Computed values

* InAuSb₂ (indium gold antimonide) (No. 65): DFT-PBEsol (remark: doubtful) mean Fermi velocity ⟨vF⟩ 7.137 10⁵ m/s
* Li2 S1 Se2 Te1 Tl2 (No. 1): HSEsol effective mass of electrons 0.21 m0
* CaPdGa2Si (I4mm): DFT (LDA) volume 17.8 Å³ per atom
* Zr3Sb2 (R-3m): DFT-r2SCAN volume 25.1 Å³ per atom
* LaInOSe2 (P4/nmm): MACE-MPA-0 (machine-learned potential) formation energy per atom -1.87 eV per atom
* Cu-Al compound Cu₂Al₃ (No. 164), -1% [112̄0] uniaxial strain: DFT-PBEsol volume 14.4 Å³ per atom
* In₂TiF₆ (indium titanium fluoride) (No. 12): WC mh* (harmonic average over directions) 0.689 m0
* Br2 Cl4 Cs2 Si1 (No. 139): DFT-PBEsol volume 30.5 Å³ per atom
* NaCdP (sodium cadmium phosphide) (No. 194): DFT-PBEsol (remark: doubtful: the gap is so narrow that the bands may be inverted) mh* (harmonic average over directions) 0.067 m0
* TiS (titanium sulfide) (No. 187): r2SCAN+D3(BJ)-ATM calculated bandgap 0.00 eV
* Ag1 I6 In1 Na1 Y1 (No. 146), (0001) biaxial strain, ε∥ = +2%, ε⊥ = 0: GLLB-SC calculated bandgap 3.90 eV
* Hf-Fe-Co-Pt compound Hf₃Fe₂CoPt₆ (No. 12): DFT-PBEsol (remark: doubtful: it relaxed to a cell whose proportions differ from the given one's by over 8%) excess enthalpy over a mechanical mixture of P4/mmm HfCoPt₂ and P4/mmm HfFePt₂ 6.120 meV per atom, Poisson's ratio νH in the Hill approximation 0.281, polycrystalline longitudinal sound velocity 4.748 km/s, aggregate shear-wave velocity VS 2.622 km/s, Debye temperature from elastic wave velocities 353.6 K
* Hf2Ru (P4/mmm): MS0 formation energy per atom -0.56 eV per atom
* Rb₂PbZnF₆ (rubidium lead zinc fluoride) (No. 225), under an applied pressure of 7.5 GPa: DFT-r2SCAN length of lattice vector a 8.583 Å, crystal density 5.857 g cm⁻³, mean NN distance 2.218 Å, minimum distance from Rb to its nearest neighbors 3.040 Å, distance from rubidium to the furthest atom in its first coordination sphere 3.040 Å, (V − V0)/V0 -9.204 %
* C1 N1 Nb2 Ta2 (No. 44): PET-OMat-S (machine-learned potential) (remark: without LO-TO splitting) highest-frequency Γ mode without LO–TO splitting 666 cm-1
* SrAl₃Si (strontium aluminum silicide) (No. 107): HISS (remark: doubtful) average DOS within approximately ±0.2 eV of the Fermi level 0.299 states/eV per atom
* NaLaLi₂Cl₆ (sodium lanthanum lithium chloride) (No. 146): DFT-r2SCAN low-frequency dielectric constant 9.1
* S5 Sr6 Te1 (No. 12): r2SCAN+rVV10 (remark: doubtful) effective mass of electrons 0.41 m0
* AcScTeO6 (P312): optB88-vdW volume 14.9 Å³ per atom
* ZrNi2Si2 (I4/mmm): DFT-PBEsol formation energy per atom -0.90 eV per atom
* Cs₂CdTe₂ (cesium cadmium telluride) (No. 72): DFT-r2SCAN effective mass of electrons 0.26 m0
* Al6P5As (C222): DD-RSH-CAM calculated minimum direct band gap 2.303 eV
* Ti-Ru compound Ti₂Ru₃ (No. 139): DFT-r2SCAN ρλ along the c-axis 18.50 10⁻¹⁶ Ω m²
* As4 Ge2 K3 Rb1 (No. 8), -1% [100] uniaxial strain: MACE-MPA-0+D3(BJ) (machine-learned potential) volume 30.4 Å³ per atom
* AgZn₂AlTe₄ (silver zinc aluminum telluride) (No. 121): rev-vdW-DF2 volume 30.5 Å³ per atom
* V-W-Pd compound VWPd₂ (No. 65): DFT (LDA) average DOS within approximately ±0.2 eV of the Fermi level 0.858 states/eV per atom, mean Fermi velocity ⟨vF⟩ 3.684 10⁵ m/s
* Ti2FeIr2PdAl2 (P-4m2): DFT-PBEsol net spin moment 0.07 Bohr magnetons per atom
* Mo-Rh compound MoRh₂ (No. 194): r2SCAN+rVV10 formation energy per atom -0.05 eV per atom
* orthorhombic CuGeO₃ (No. 51): r2SCAN+rVV10 (remark: not the ground state) net spin moment 0.20 Bohr magnetons per atom
* O7 Si2 Sr1 Zr1 (No. 63): vdW-DF-cx calculated bandgap 4.67 eV
* KNaAu₂Se₂ (potassium sodium gold selenide) (No. 38): GW (G₀W₀@HSE06) calculated minimum direct band gap 3.302 eV
* SrFeN (strontium iron nitride) (No. 129): r2SCAN+SOC average DOS within approximately ±0.2 eV of the Fermi level 0.252 states/eV per atom, largest local spin magnetic moment μ_spin 2.879 μB, maximum absolute local orbital moment 0.063 μB